Calculated properties

RPBE on r²SCAN geometries predicts that Re diffusing by the vacancy mechanism in hexagonal MoC (space group No. 187) (occupying the Mo lattice site, associated with a missing Mo atom) (remark: not checked against measurements; a structure wasn't relaxed in its final electronic state; activation energies built on it missed their lab check) has a diffusion barrier along [001] of 3.17 eV, an upper-bound activation energy for migration in three dimensions of 3.90 eV and a highest saddle-point energy for solute jumps, relative to the most stable solute–vacancy pair of 3.16 eV.

HSE06 on r²SCAN geometries gives an In atom (bonded to 5 O; 3.21 Å from the defect) at an O vacancy holding one H (charge +1; as H on metal; the missing O was bonded to 2 In and 1 Ga; nearest metals In at 1.8 Å, In at 2.2 Å, Ga at 2.8 Å, In at 3.2 Å and In at 3.6 Å) in amorphous oxide with a metal composition of In:Ga:Zn = 10:1:1 (remark: such values missed their lab check, which had only other elements; a learned potential made the glass) a ¹¹⁵In quadrupolar coupling constant C_Q of -237 MHz.

r²SCAN+rVV10 + transition-state theory with a kT/h prefactor predicts that an As dangling bond (backed by two Ga and one Al) near the interface of Al2O3 on As-terminated GaAs(001) (1.0 Å into the GaAs from interface 2, the lower As-terminated (001) face of GaAs against Al2O3, total charge 0, reaction: As-H + H2O → As-OH + H2) (remark: one path at one site in one model; more than one step, with one saddle converged; not checked against measurements) has a log10 of the zero-point-energy-corrected forward reaction frequency in Hz (s⁻¹) at 125 °C of -20.8, a log10 of the zero-point-energy-corrected forward reaction frequency in Hz (s⁻¹) at 400 °C of -6.8, a decadic logarithm of the ZPVE-corrected rate constant of the reverse reaction in s⁻¹ at 125 °C of -24.2 and a decadic logarithm of the ZPVE-corrected rate constant of the reverse reaction in s⁻¹ at 400 °C of -8.8.

DD-PBE0 on HSE06 geometries gives interstitial Mn in Ge (at the measured lattice, charge +1, spin 2, about C3v symmetry, nucleus: Ge with 4 Ge at 2.43 to 2.53 Å and 1 Mn at 2.88 Å, 2.88 Å from the atom with the most spin, mean of 3 alike) (remark: the isotropic part lacks core polarization) a ⁷³Ge Fermi contact hyperfine interaction of -1.86 MHz and a uniaxial part (A∥ − A<sub>iso</sub>)/2 of the Ge-73 hyperfine tensor of 0.20 MHz.

HSE06+D3(BJ) predicts that an O dangling bond (backed by two Al) with F in place of the O near the interface of amorphous Al2O3 on monolayer MoS2 (1.7 Å into the amorphous Al2O3 from interface 1) (remark: one site in one model; not checked against measurements) has a passivation reaction energy (negative if exothermic) exchanging atoms with F2 molecules and O2 molecules (Fermi level at mid-gap of monolayer MoS2) of -2.71 eV.

rev-vdW-DF2 predicts that a single F adatom on bare InAs(110) (remark: not checked against measurements) has an energy of adsorption from the free atom (negative for stable adsorption) of -3.618 eV.

r2SCAN gives a pair made of a substitutional N impurity at the O site and a substitutional Mg impurity at the Al site in alpha-Al<sub>2</sub>O<sub>3</sub> (space group No. 167) (charge +1, C1 symmetry, local vibrational mode: the only one, mainly a stretch of O-N) (remark: may lie within the host's longitudinal optical band) a fraction of the mode's kinetic energy localized on the defect's N atom of 0.48, a fraction of the mode's kinetic energy on one O atom 1.45 Å from the defect N atom of 0.29, a fraction of the mode's kinetic energy on one Al atom 1.92 Å from the defect N atom of 0.04, a fraction of the mode's kinetic energy localized on the defect's Mg atom of 0.03 and an angle between the c axis and the displacement of the defect N atom of 27 °.

HSE06 on r²SCAN geometries gives Zn<sub>2</sub>SnO<sub>4</sub> (P<sub>4122</sub>) with Ti replacing 25% of the Sn atoms, i.e. 3.1×10²¹ Ti atoms per cm³ (neutral dopants on a regular lattice, r2SCAN cell of the dopant-free crystal, SOC off) (remark: not checked against measurements) a host-core-aligned shift of the valence band maximum (VBM) with doping of 0.025 eV, an unfolded weight at the valence band edge E<sub>v</sub> of 96 %, an atom-projected weight of Ti at the valence band edge E<sub>V</sub> of 0.4 %, a doping-induced conduction band edge shift (aligned at the host cores) of 0.336 eV, a fraction of spectral weight preserved at the conduction band edge of 91 % and a titanium character of the conduction band edge of 1.2 %.

r²SCAN on r²SCAN+rVV10 geometries gives a Zr atom (bonded to 4 N, and to 2 O of the surface) of intact adsorbed Zr(NMe2)4 on clean m-ZrO<sub>2</sub>(-111) (θ = 0.75 nm⁻²) (remark: at best metastable, as a reacted form is lower) a Zr Bader charge (ground state) of 2.48 e, a QTAIM charge of Zr in the presence of the core hole, including the hole's charge of 2.43 e and an extra electrons in the adsorbate's Bader volumes with the core hole relative to the ground state (overestimate of charge transfer) of 0.30.

r²SCAN+rVV10 predicts that the band of the symmetric C-H stretch of CH3 bonded to N (2 modes per cell) at the reacting site after the step O-HfCl3* + Me2NNH2 → O-HfCl2(NHNMe2)* + HCl (earlier: HfCl4 binds at O-H and loses Cl as HCl) on Q³ α-cristobalite SiO<sub>2</sub>(101) surface (4.9 SiOH nm⁻²) (1.6 nm² supercell) (remark: the product may have lower forms) has a ⟨d⟩ of the stretching bonds of 1.096 Å and a bond-projected interatomic force constant in Cartesian coordinates of 28.9 eV/Å².

ωB97M-V//ωB97X-D3(BJ) gives Cr(CO)<sub>3</sub>(N<sub>2</sub>)⁺ formation via neutral loss of CO from Cr(CO)<sub>4</sub>(N<sub>2</sub>)⁺ in the gas phase (remark: not checked against measurements; far from the other functionals; the double hybrid and the other functionals disagree; a ground state's spin is unsure) a fragmentation energy at 0 K of 0.47 eV.

rev-vdW-DF2 gives SiH<sub>3</sub>Cl* → SiH<sub>2</sub>Cl* + H* on the Si-terminated Mo<sub>3</sub>Si(110) surface with 3.0 CO/nm² preadsorbed (1.35 nm² surface supercell) (remark: this method missed its lab check on clean surfaces' barriers) an activation barrier relative to the adsorbed reactant of 0.18 eV, a transition-state energy relative to the separately adsorbed products of 0.01 eV, a transition-state energy referenced to the vapor-phase reactant of -1.34 eV and a difference in gas-referenced transition-state energy between the covered and clean surfaces (covered − clean) of 0.06 eV.

ωB97X-D3(BJ) predicts that an intermediate of the gas-phase reaction Hf(MeCp)2(CH3)2 + HOSiH2OSiH2OH → Hf(OSiH2OSiH2OH)(MeCp)2(CH3) + CH4 (singlet, whose only reacting bonds are the old H-O and the new H-C; path: direct proton transfer from the second OH; second reactant: a molecular model of a pair of neighbouring silanols; surface modeled: silica) has a Hf–O distance (bond formed in the reaction) of 4.46 Å, a Hf–O Mayer BO (bond made in the reaction) of 0.00, a H–C distance (bond formed in the reaction) of 1.10 Å, a H–C Mayer BO (bond made in the reaction) of 0.98, a H–O distance (bond formed in the reaction) of 2.02 Å and a H–O Mayer BO (bond made in the reaction) of 0.04.

r2SCAN gives the Cu_Rh + N_i defect complex in cubic Rh (space group No. 225) (108-atom host supercell) (remark: not checked against measurements) a maximum binding energy among the configurations examined (attraction positive) of 0.176 eV.

r2SCAN predicts that an In atom (bonded to 5 O; to 6 O without the defect; 3.35 Å from the defect) at interstitial H (charge +1; as a hydroxyl; nearest metals In at 2.6 Å, In at 2.6 Å, In at 2.8 Å, Ga at 2.8 Å and Ga at 3.0 Å) in amorphous In-Ga-O with In:Ga = 2:1 (remark: such values missed their lab check, which had only other elements; a learned potential made the glass; the sign means little, as η is near 1) has a ¹¹⁵In quadrupolar coupling constant C_Q of 159 MHz and a η (EFG) of 0.91.

r2SCAN gives Ni on Si's site at the C core of the Lomer edge dislocation in SiC (space group F-43m) (Burgers vector 1/2⟨110⟩, line along ⟨110⟩, glide plane (001), core structure: 5/7 ring, one defect per 12.3 Å of line) (remark: this method missed its lab check in Si; the crystal between the cell's cores is strongly sheared) a binding energy to the dislocation (positive = attractive) at a Fermi level 0.34 eV above the VBM of 1.63 eV and a binding energy to the dislocation (positive = attractive) at a Fermi level 1.66 eV above the VBM of 1.32 eV.

HSE06 gives an O vacancy with added 2 H near the interface of amorphous HfO2 on amorphous Al2O3 (0.1 Å into the amorphous Al2O3 from interface 1) (remark: one site in one model; the defect moves or rebonds away from this site; a lower structure may be missing; the passivant doesn't stay bonded at the defect; its depth differs with its charge; not checked against measurements) a binding energy of 2 H atoms relative to separate interstitials 5.8 Å into amorphous HfO<sub>2</sub> (positive if bound), Fermi level at the amorphous HfO<sub>2</sub> valence-band edge of -1.49 eV and an E<sub>b</sub> (positive = bound) vs. 2 isolated interstitial H atoms 5.8 Å into a-HfO<sub>2</sub>, E<sub>F</sub> at midgap of a-HfO<sub>2</sub> of -1.49 eV.

binary-encounter-Bethe (BEB) theory on G0W0 levels//ωB97X-D3(BJ) predicts that gaseous B(AsH3) (name: (arsine)boron) (remark: not checked against measurements) has a total ionization cross section at an incident electron energy of 8 eV of 0.217 Å², a total ionization cross section at an incident electron energy of 10 eV of 0.829 Å², a total ionization cross section at an incident electron energy of 12 eV of 1.59 Å², a total ionization cross section at an incident electron energy of 15 eV of 2.70 Å², a total ionization cross section at an incident electron energy of 20 eV of 4.75 Å² and a total ionization cross section at an incident electron energy of 30 eV of 7.13 Å².

rev-vdW-DF2//r²SCAN+rVV10 predicts that the reaction Zr(OCH3)4* + 4 H* (on O) → Zr vacancy holding 4 H + Zr(OCH3)4(g) at a top Zr atom (originally bonded to 6 O) on clean m-ZrO<sub>2</sub>(-111) (surface unit cell of 1.33 nm²) (remark: not checked against measurements; a state may be metastable) has an energy change on desorption of the etch product of 3.84 eV.

RPBE gives cubic TaKO<sub>3</sub> (space group No. 221) (cubic perovskite, [110] uniaxial-stress tensile loading, transverse and shear stresses relaxed) (remark: past the first instability in r2SCAN) a true stress at 30% elongation of 49.4 GPa, a true stress at 32.5% elongation of 50.4 GPa, a true stress at 35% elongation of 50.9 GPa, a true stress at 37.5% elongation of 50.8 GPa, a true stress at 40% elongation of 50.3 GPa and a true stress at 42.5% elongation of 49.7 GPa.

PBEsol predicts that wurtzite-type GaN with zinc substituted on 8.33% and silicon on 8.33% of the cation sites (Ga<sub>40</sub>Zn<sub>4</sub>Si<sub>4</sub>N<sub>48</sub> SQS (one configuration), (0001) film strained biaxially by 0%, homogeneous +P to -P or reverse switching through the layered hexagonal structure) (remark: not checked against measurements) has an activation barrier for ferroelectric switching of 523.6 meV per formula unit, an energy offset of the reversed-polarization state from the starting state, without dopant migration of 0.6 meV per formula unit and a c-axis spontaneous polarization, half the polarization change on switching of 135.3 μC/cm2.

LDA predicts that wurtzite-type AlN with indium substituted on 16.7% and lanthanum on 16.7% of the cation sites (stress-free, Al<sub>32</sub>In<sub>8</sub>La<sub>8</sub>N<sub>48</sub> SQS supercell, one configuration, monodomain) (remark: the same calculation in r2SCAN+rVV10 missed its lab check) has a d33 piezoelectric coefficient of 7.5 pm/V, a d31 piezoelectric coefficient of -3.8 pm/V, a d15 piezoelectric coefficient of -8.4 pm/V and an effective piezoelectric coefficient d33,f of a clamped film along c of 4.79 pm/V.

HSE06 predicts that a substitutional Hf impurity at the Mg site in MgO (charge +1, spin 1/2, about D4h symmetry, nucleus: Hf with 6 O at 2.08 to 2.17 Å, part of the defect and with the most spin) (remark: hardly checked against measurements for such a metal; the orbital term is left out, and may be large; the isotropic part lacks core polarization) has a ¹⁷⁷Hf principal hyperfine coupling constant (smallest in magnitude) of -83.9 MHz, a hafnium-177 hyperfine interaction tensor eigenvalue with the middle absolute value of -83.9 MHz and a ¹⁷⁷Hf A-tensor eigenvalue of largest magnitude of -138 MHz.

PBE0-D3(BJ)/SMD//B3LYP-D4 with 12 explicit outer waters gives the conversion of aqueous [Ca(C<sub>6</sub>H<sub>5</sub>O<sub>2</sub>)(H<sub>2</sub>O)<sub>5</sub>]⁺ and H<sub>2</sub>O into [Ca(C<sub>6</sub>H<sub>4</sub>O<sub>2</sub>)(H<sub>2</sub>O)<sub>6</sub>] and H⁺ (ligand, in any protonation state: catecholate) (remark: the same calculation in ωB97M-V/SMD missed its lab check; the method's mean absolute error on like measurements is 2.2 log units) a pK_a at 25 °C of 8.7.

r²SCAN ΔSCF on HSE06 geometries gives an O atom (bonded to 1 H at 0.99 Å, 1 Al at 1.75 Å and 1 In at 2.17 Å; bonded to the added H; 0.7 Å into the amorphous In3GaZn2O8 from the interface) at an O vacancy with added H (charge +3; 1.2 Å into the amorphous In3GaZn2O8 from the interface) in a stack of amorphous Al<sub>2</sub>O<sub>3</sub>/amorphous In<sub>3</sub>GaZn<sub>2</sub>O<sub>8</sub> heterostructure (remark: atoms' shifts narrowly missed their lab check; one small model of the interface; includes a wider rearrangement of the stack; atoms move off their sites; the passivant doesn't stay bonded at the defect) a XPS binding-energy shift of O 1s from the same atom's defect-free value of 2.64 eV.

r²SCAN ΔSCF on r²SCAN+rVV10 geometries predicts that a C atom (in C5H7CuO2; bonded to 3 H and C; one of 2 alike) of the adsorbed product of the step Cu(acac)2 → Cu(acac)* + acac* on adsorbate-free Al (111) facet (θ = 0.91 nm⁻²) (remark: its lab check passed, but had no case like this; the product may have lower forms) has a binding energy of the C 1s photoemission line (zero at the Fermi level, calibrated using one measured line) of 285.53 eV.

r²SCAN+rVV10 gives a 6-layer stack of WSe2 in AbA BcB CaC BcB CaC BcB stacking (sites lettered from the bottom, anions in capitals) (remark: not checked against measurements) a calculated band-gap energy of 1.22 eV.

HISS gives interstitial H in non-crystalline In-Hf oxide of metal ratio In:Hf = 5:1 (structure 5, 155 atoms per cell, E<sub>F</sub> = E<sub>C</sub>, μ = ½E(H<sub>2</sub>)) (remark: a learned potential made the glass; the activation energy is too high, to judge by measurements on In-Ga-Zn oxides) an E<sub>f</sub> + E<sub>m</sub> (lowest formation energy, long-range migration barrier), q = +1 of 0.49 eV.

PBEsol on HSE06 geometries gives a pair made of a substitutional Sc impurity at the Ga site and a substitutional B impurity at the Ga site in GaN (charge +1, spin 1/2, about Cs symmetry, nucleus: Ga with 4 N at 1.94 to 1.95 Å, 3.49 Å from the atom with the most spin) a ⁶⁹Ga nuclear quadrupole coupling eQV_zz/h of 1.63 MHz and a net spin within the atom's Voronoi cell of -0.001 electrons.

RPBE//rev-vdW-DF2 predicts that the surface step C<sub>2</sub>H<sub>5</sub>* → CH<sub>3</sub>* + CH<sub>2</sub>* on aluminum/copper-terminated η2-CuAl(001), cell axes b < c < a (remark: not checked against measurements) has a reaction energy with each species adsorbed separately of 0.08 eV.

r2SCAN predicts that a pair made of a N vacancy and a substitutional C impurity at the N site in sinoite (Si<sub>2</sub>N<sub>2</sub>O) (in the lowest-energy configuration along its migration path) (remark: a rival form or path lies close; not checked against measurements) has a minimum principal component of the elastic dipole tensor for q = 0 (positive = expansive) of -5.7 eV, a P<sub>2</sub> (q = 0), elastic dipole tensor eigenvalue with P<sub>1</sub> ≤ P<sub>2</sub> ≤ P<sub>3</sub> (positive for expansion) of 1.4 eV and a largest eigenvalue of the defect force-dipole tensor at charge 0 (positive when the defect expands the lattice) of 8.4 eV.

r²SCAN+rVV10 predicts that a shorted capacitor of wurtzite Al0.67Sc0.33N (0001) between Ti-ended TiN(111) electrodes (8 cation planes thick, ordered alloy with zigzag chains of the rarer cation, rock-salt TiN strained to fit the film, single domain, with Si in place of all the outermost cations at its top interface, polarized toward the top interface, planes counted from the interface that the polarization points away from) (remark: not checked against measurements; the electrode is strained by up to 5.6%) has an out-of-plane polar displacement of cations relative to anions in cation layer 1 of 0.63 Å, an out-of-plane polar displacement of cations relative to anions in cation layer 2 of 0.53 Å, an out-of-plane polar displacement of cations relative to anions in cation layer 3 of 0.54 Å, an out-of-plane polar displacement of cations relative to anions in cation layer 4 of 0.54 Å, an out-of-plane polar displacement of cations relative to anions in cation layer 5 of 0.53 Å and an out-of-plane polar displacement of cations relative to anions in cation layer 6 of 0.55 Å.